gallium(III) nitride, nitrogen self-interstitial, net spin 1 μB at charge +2 and 2 μB at charge +1
functional: r²SCAN
remark: one charge would lose its carrier to a band; from an extrapolated curve; such barriers missed their lab check, and real ones can be far lower
ΔEb for e⁻ capture (Marcus), initial charge state +2: 1.00 eV
nonradiative hole capture barrier in the Marcus approximation, charge state +1 before capture: 0.28 eV

beta-gallia (space group No. 12), tellurium-on-oxygen substitution, on the O site with 3 Ga neighbours at a mean 1.91 Å, net spin 0 μB at charge +6 and 1 μB at charge +5, in a metastable form at charge +6
functional: DD-r²SCAN
remark: it has rearranged away from the named sites; the same atoms are lower as another defect; one charge is never the lowest (negative U); an unsure charge correction; such barriers missed their lab check, and real ones can be far lower
ΔEb for e⁻ capture (Marcus), initial charge state +6: 0.26 eV

beta-trisilicon tetranitride (space group No. 176), nitrogen self-interstitial, net spin 1 μB at charge +2 and 0 μB at charge +1
functional: r²SCAN
remark: one charge would lose its carrier to a band; from an extrapolated curve; such barriers missed their lab check, and real ones can be far lower
nonradiative hole capture barrier in the Marcus approximation, charge state +1 before capture: 0.39 eV

indium gallium zinc oxide (space group No. 10), indium-site vacancy, with its cations ordered, on the In site with 6 O neighbours at a mean 2.19 Å, net spin 1 μB at charge 0 and 2 μB at charge -1, in a metastable form at charge 0
functional: DD-r²SCAN
remark: may be a broken-symmetry spin state; one charge is never the lowest (negative U); other motions may carry the capture; from an extrapolated curve; such barriers missed their lab check, and real ones can be far lower
ΔEb for e⁻ capture (Marcus), initial charge state 0: 0.38 eV

m-zirconium oxide, oxygen-site vacancy, on the O site with 3 Zr neighbours at a mean 2.09 Å, net spin 0 μB at charge +2 and 1 μB at charge +1
functional: DD-r²SCAN
remark: such barriers missed their lab check, and real ones can be far lower
ΔEb for e⁻ capture (Marcus), initial charge state +2: 0.15 eV

monoclinic HfO2 (space group P21/c), Br on O's site, on the O site with 3 Hf neighbours at a mean 2.08 Å, net spin 1 μB at charge +4 and 0 μB at charge +3
functional: r²SCAN
remark: it has rearranged away from the named sites; one charge is never the lowest (negative U); one charge would lose its carrier to a band; the host also self-traps holes; from an extrapolated curve; such barriers missed their lab check, and real ones can be far lower
nonradiative hole capture barrier in the Marcus approximation, charge state +3 before capture: 0.57 eV

alpha-quartz silicon dioxide (space group No. 154), phosphorus-on-oxygen substitution, net spin 0 μB at charge +5 and 1 μB at charge +4
functional: HISS
remark: it has rearranged away from the named sites; an unsure charge correction; one vibration describes it poorly; such barriers missed their lab check, and real ones can be far lower
ΔEb for e⁻ capture (Marcus), initial charge state +5: 1.99 eV
classical hole-capture energy barrier from the crossing of the configuration-coordinate curves, initial charge +4: 0.00 eV
nonradiative hole capture barrier in the Marcus approximation, charge state +4 before capture: 0.04 eV

elemental silicon, tin–platinum complex (Sn_Si–Pt_Si), net spin 1 μB at charge +1 and 0 μB at charge 0
functional: DD-r²SCAN
remark: the spin is unsure; other motions may carry the capture; such barriers missed their lab check, and real ones can be far lower
ΔEb for e⁻ capture (Marcus), initial charge state +1: 0.67 eV

ordered Hf₀.₅Zr₀.₅O₂ (space group No. 7), hydrogen in an interstitial position, net spin 1 μB at charge 0 and 0 μB at charge -1
functional: HISS
remark: one charge is never the lowest (negative U); a lower electronic state was found; such barriers missed their lab check, and real ones can be far lower
ΔEb for e⁻ capture (Marcus), initial charge state 0: 0.00 eV

cubic BAs (space group F-43m), vacancy of B, net spin 2 μB at charge -1 and 1 μB at charge -2
functional: r²SCAN
remark: the spin is unsure; the carrier changes its orbital on the way; other motions may carry the capture; such barriers missed their lab check, and real ones can be far lower
nonradiative hole capture barrier in the Marcus approximation, charge state -2 before capture: 1.99 eV

alpha-aluminium oxide, aluminum-site vacancy, net spin 2 μB at charge -1 and 1 μB at charge -2, in a metastable form at charge -1
functional: DD-r²SCAN
remark: such barriers missed their lab check, and real ones can be far lower
nonradiative hole capture barrier in the Marcus approximation, charge state -2 before capture: 0.17 eV

germanium, substitutional nitrogen atom, net spin 1 μB at charge 0 and 0 μB at charge -1, in a metastable form at charge 0
functional: HISS
remark: such barriers missed their lab check, and real ones can be far lower
ΔEb for e⁻ capture (Marcus), initial charge state 0: 0.01 eV
nonradiative hole capture barrier in the Marcus approximation, charge state -1 before capture: 0.03 eV

4H-carborundum, cobalt in an interstitial position, net spin 2 μB at charge +1 and 1 μB at charge 0, in a metastable form at charge +1
functional: HSE06
remark: one charge is never the lowest (negative U); such barriers missed their lab check, and real ones can be far lower
ΔEb for e⁻ capture (Marcus), initial charge state +1: 0.71 eV
nonradiative hole capture barrier in the Marcus approximation, charge state 0 before capture: 0.63 eV

zinc-blende Si₀.₅Ge₀.₅, fluorine–vacancy complex (Fᵢ–V_Si), an ordered alloy, net spin 0 μB at charge +1 and 1 μB at charge 0
functional: DD-r²SCAN
remark: the same atoms are lower as another defect; the carrier changes its orbital on the way; such barriers missed their lab check, and real ones can be far lower
ΔEb for e⁻ capture (Marcus), initial charge state +1: 0.75 eV
classical hole-capture energy barrier from the crossing of the configuration-coordinate curves, initial charge 0: 0.03 eV
nonradiative hole capture barrier in the Marcus approximation, charge state 0 before capture: 0.02 eV

bixbyite indium sesquioxide (space group No. 206), vacancy–vacancy complex (V_O–V_O), net spin 1 μB at charge +3 and 0 μB at charge +2, in a metastable form at charge +3
functional: r²SCAN
remark: one charge is never the lowest (negative U); the pair isn't bound at some charges; such barriers missed their lab check, and real ones can be far lower
ΔEb for e⁻ capture (Marcus), initial charge state +3: 0.14 eV

CuAu-I ordered InGaAs2 (space group P-4m2), In on As's site, net spin 1 μB at charge +1 and 0 μB at charge 0
functional: r²SCAN
remark: from an extrapolated curve; such barriers missed their lab check, and real ones can be far lower
ΔEb for e⁻ capture (Marcus), initial charge state +1: 0.01 eV
nonradiative hole capture barrier in the Marcus approximation, charge state 0 before capture: 0.01 eV